When a substitutional Pb impurity at the Ga site (Pb_Ga) in spinel cadmium gallate (substituted fraction x = 1/8) is calculated with GGA-PBE, the substitution energy is 3.08 eV.

We ran PBE+D3(BJ) on Se substituting for I in alpha-TiNI (Pmmn) (1 in 8) and found that its substitution energy is 1.33 eV.

When Fe substituting for Mo (next to 6 S) in Mo2S3Se (R3m) (1 in 8) is calculated with LDA (remark: doubtful: it includes the strain energy of another functional's geometry), the substitution energy is 2.86 eV.

When Pd substituting for Cu in CuAgGa2Se4 (I-4) (1 in 4) is calculated with LDA (remark: doubtful: it includes the strain energy of another functional's geometry), the substitution energy is 0.83 eV.

When Zr substituting for Ti in L12 TiPd3 (Pm-3m) (1 in 8) is calculated with PET-OMat-S (machine-learned potential), the substitution energy is -0.63 eV.

We ran GGA-PBE on a substitutional Zr impurity at the Ti site (Zr_Ti) in Co4CrTi (No. 216) (substituted fraction x = 1/4) and found that its substitution energy is -0.16 eV.

We ran r²SCAN on a substitutional N impurity at the C site (N_C) (next to 1 Si) in HfSiC2 (No. 156) (substituted fraction x = 1/16) and found that its substitution energy is -2.53 eV.

We ran SevenNet-0 (machine-learned potential) on Cl substituting for O (site 2 of 3) in thortveitite-type Cd2As2O7 (C2/m) (1 in 21) and found that its substitution energy is 0.87 eV.

We ran GGA-PBE on Ta substituting for Mo in WMoO6 (P4cc) (1 in 4) and found that its substitution energy is -1.32 eV.

We ran LDA on a substitutional Ta impurity at the W site (Ta_W) in SnWSe4 (No. 187) (substituted fraction x = 1/4) (remark: doubtful: it includes the strain energy of another functional's geometry) and found that its substitution energy is -1.38 eV.

We ran BLYP on O substituting for N in NbW2C2N (P3m1) (1 in 4) (remark: doubtful: it includes the strain energy of another functional's geometry) and found that its substitution energy is -0.92 eV.

When a substitutional Sn impurity at the Al site (Sn_Al) (site 5 of 5) in Al5InN6 (No. 8) (substituted fraction x = 1/15) is calculated with r²SCAN, the substitution energy is 5.41 eV.

When a substitutional Sb impurity at the P site (Sb_P) in lithium hexafluorophosphate (No. 148) (substituted fraction x = 1/4) is calculated with LDA (remark: doubtful: it includes the strain energy of another functional's geometry), the substitution energy is 1.99 eV.

When Te substituting for S (site 4 of 7) in Sn4S7Se (P1) (1 in 14) is calculated with revPBE+D3(BJ) (remark: doubtful: it includes the strain energy of another functional's geometry), the substitution energy is 0.90 eV.

We ran GGA-PBEsol on a Bi substitutional (Bi_Si) in silicon (substituted fraction x = 1/32) and found that its substitution energy is 1.48 eV.

We ran GGA-PBE on Ge substituting for B in Zn2BVAs4 (I-4) (1 in 4) (remark: doubtful: it includes the strain energy of another functional's geometry) and found that its substitution energy is -0.77 eV.

We ran PET-OMat-S+D3(BJ) (machine-learned potential) on a substitutional Ag impurity at the Hg site (Ag_Hg) (site 3 of 3) in ZnHgS2 (No. 156) (substituted fraction x = 1/9) and found that its substitution energy is 0.56 eV.

We ran r²SCAN on a substitutional Ti impurity at the La site (Ti_La) in lanthanum oxyselenide (No. 164) (substituted fraction x = 1/12) (remark: doubtful: it includes the strain energy of another functional's geometry) and found that its substitution energy is 3.70 eV.

When a substitutional Sn impurity at the Al site (Sn_Al) in AlGa2AsSb2 (No. 156) (substituted fraction x = 1/4) is calculated with r²SCAN (remark: doubtful), the substitution energy is 1.21 eV.

When a substitutional Ga impurity at the Ge site (Ga_Ge) (site 2 of 3) in Ge3Si3N8 (No. 9) (substituted fraction x = 1/6) is calculated with SevenNet-0 (machine-learned potential), the substitution energy is 0.67 eV.

When a substitutional Cl impurity at the O site (Cl_O) (next to 1 Ge and 2 Sn) in SnGeO4 (No. 13) (substituted fraction x = 1/16) is calculated with GGA-PBEsol, the substitution energy is 4.25 eV.

We ran GGA-PBE on As substituting for S (site 2 of 5) in Hg2Zn3S5 (Cm) (1 in 15) (remark: doubtful: it includes the strain energy of another functional's geometry) and found that its substitution energy is 2.21 eV.

We ran PET-MAD-S 1.6 (machine-learned potential) on Sr substituting for Ba in BaPtSi3 (I4mm) (1 in 5) and found that its substitution energy is -0.15 eV.

When a substitutional O impurity at the N site (O_N) (site 1 of 6) in Al2Ga3InN6 (No. 8) (substituted fraction x = 1/12) is calculated with GGA-PBE, the substitution energy is -1.29 eV.

We ran GGA-PBEsol on a substitutional Zr impurity at the Ti site (Zr_Ti) (next to 1 C and 5 N) in Ti3Hf3C2N4 (No. 8) (substituted fraction x = 1/9) and found that its substitution energy is -0.05 eV.

We ran GGA-PBEsol on Pb substituting for Tl in TlPF6 (R-3m) (1 in 4) and found that its substitution energy is 2.31 eV.

We ran GGA-PBEsol on B substituting for C (site 1 of 2) in Ta6C2N (P312) (1 in 6) and found that its substitution energy is 0.78 eV.

We ran PET-OMat-S (machine-learned potential) on a substitutional Sn impurity at the Si site (Sn_Si) (site 1 of 3) in MoW3Si8 (No. 12) (substituted fraction x = 1/24) and found that its substitution energy is 2.21 eV.

We ran WC on a substitutional C impurity at the N site (C_N) (site 1 of 3) in Al5GaN6 (No. 157) (substituted fraction x = 1/18) (remark: doubtful: it includes the strain energy of another functional's geometry) and found that its substitution energy is 4.73 eV.

We ran MACE-MPA-0 (machine-learned potential) on a substitutional Sc impurity at the Ta site (Sc_Ta) in NbTaC2 (No. 156) (substituted fraction x = 1/9) and found that its substitution energy is 0.50 eV.

When a substitutional Ca impurity at the Y site (Ca_Y) in yttrium dicarbide (No. 71) (+1% (100) epitaxial strain, dopant fraction 1/8) is calculated with GGA-PBE, the substitution energy is 0.73 eV.

We ran GGA-PBEsol on a substitutional Sb impurity at the S site (Sb_S) in ZnGeCS (No. 24) (substituted fraction x = 1/8) and found that its substitution energy is 2.72 eV.